Task: estimate the r2SCAN+rVV10 result for Rb$_2$CeSnTe$_4$ (P2/m).
Answer: volume 38.2 Å^3/atom